r2SCAN+rVV10 predicts that an inhibitor layer of aniline (bound by aniline + OH* → C6H6N* + H2O) on hydroxylated monoclinic ZrO2(-111), with 4.5 bridging OH per nm² (1.33 nm² cell, 0.8 molecules per nm²) has a ⟨d(N–Zr)⟩ for bonds to the surface of 2.17 Å, a ⟨d(C–Zr)⟩ for bonds to the surface of 2.82 Å, a mean Bader charge summed over the atoms of a molecule's largest adsorbed fragment of -0.63 e and a change in cell dipole moment relative to the uninhibited surface, positive with the positive end outward of 0.01 e Å.